Simulation summary

With DD-r2SCANH with spin-orbit coupling, we obtain for Ba2Hf3O8 (Cmmm) a calculated band gap of 5.93 eV.

With RPBE, we obtain for Rb₂HfZr₃O₉ (R3m, No. 160) (compare: mixture) a GGA-RPBE atomic volume of 16.13 Å³ per atom and an energy of formation E_f at the RPBE level of -2.857 eV per atom.

With PBE, we obtain for Tl₅Nb₂S₄Cl₉ (Immm, No. 71) an atomic volume of 28.2 Å³ per atom.

With r2SCAN, we obtain for Mg₂Ru₅Sn₃ (I4/m, No. 87) a crystallographic density Dx of 9.61 g cm⁻³, an energy above the lowest-energy combination of other phases of 15 meV/atom, a cohesive energy per atom of 4.61 eV per atom and a N(EF) of 0.88 per eV per atom.

Calculations on CuFe₂TiO₆ (P1, No. 1) with r2SCAN+U yield a magnetic moment of 0.90 μB per atom.

With PBE, we obtain for Be₂PO₂F₅ (C2, No. 5) a calculated minimum direct band gap of 6.76 eV.

With r2SCAN, we obtain for Mn₅NiRhPd (P4/mmm, No. 123) a compression modulus of 128 GPa.

Calculations on MnSe (P3̄m1, No. 164) with r2SCAN+rVV10 yield a calculated band gap of 1.47 eV. Experiment gives MnSe (NaCl type, Fm-3m) a band gap of 2.5 eV.

Calculations on Ra₂LaBiO₆ (P4/mnc, No. 128) with HSE06 yield a calculated band gap of 3.61 eV.

With optB86b-vdW, we obtain for vacancy-ordered double perovskite Cs₂SnCl₆ (Fm3̄m, No. 225) a calculated band gap of 2.40 eV. As measured, it has a band gap of 3.9 eV (vacancy-ordered double perovskite).

With r2SCAN, we obtain for Ca₃PdIn₃Ga₂ (P6̄2m, No. 189) a magnetic moment of 0.00 μB per atom.

With r2SCAN+rVV10, we obtain for K2PtCl6-type Rb₂HfCl₆ a calculated minimum direct band gap of 4.48 eV.